- t-zirconium dioxide(100) surface, 9.1-Å-thick slab: LAK calculated electronic band gap 3.38 eV [experimental value: bulk ZrO2 (tetragonal, P42/nmc): band gap = 5.8 eV]
- CdZnSnO4 in Imma, No. 74: HSE06 calculated maximum bandgap in the neighbourhood of the Fermi energy 2.127 eV, calculated gap between the highest occupied and lowest unoccupied levels 2.127 eV
- WSiC2 in P3m1, No. 156, neutral silicon vacancy (V(Si)) (site 1 of 2), 32-atom supercell: PBEsol mean radial shift ⟨Δr⟩ of the defect's first neighbours (negative if inward) 0.198 Å, largest displacement magnitude among host-lattice atoms 0.226 Å
- ordered Sr0.625Ca0.375 in I4/mmm, No. 139, lanthanum atom occupying a calcium lattice site (La(Ca)) (next to 2 Ca and 10 Sr), 1/12 substitution: PBE lattice constant a 8.303 Å, mean distance between the dopant and its 12 nearest neighbours 4.098 Å, change in average atomic volume -0.409 %
- hcp Fe in P63/mmc, (0001) surface, 5.8 Å film: LDA (remark: doubtful) electron work function 5.05 eV [experimental value: Fe (Im-3m): work function = 4.4 eV (photoelectric)]
- SiSn in P63mc, (11-20) surface, 8.5 Å film, hydrogen-capped: HSE06@PBE IP 5.07 eV
- WSSe, chlorine atom occupying a sulfur lattice site (Cl(S)) in a sheet, 1/12 substitution: PBE calculated maximum bandgap in the neighbourhood of the Fermi energy 1.549 eV, calculated gap between the highest occupied and lowest unoccupied levels 0.000 eV
- In3AlO6 in R3, Pb substituting for In (site 2 of 3), 1 in 12: PBE lattice constant a 5.427 Å, length of lattice vector c 14.25 Å, mean distance between the dopant and its 6 nearest neighbours 2.342 Å, change in average atomic volume 1.202 %